Computed values

rhombohedral MnBiSbTe4 in R3m was studied in LDA, where its volume equals 30 Å³/atom.